Simulation summary

crystal, space group, case, functional, remark, total energy with respect to the R3 configuration with 71% unlike-atom pairs [meV per atom]
rhombohedral LiBi2NbO6, R3, "R3 site ordering, fraction of unlike pairs = 67%", HSE06, doubtful: it includes the strain energy of another functional's geometry, 61.87
SrLa2SnO6, R3, R3 order with 40% unlike pairs, r²SCAN, doubtful: a label or description may not fit the structure that was computed, 7.207